Compound; Symmetry; Theory; Average electron effective mass [m₀]
Cd2Mg2SSe3; P3m1, #156; r²SCAN; 0.18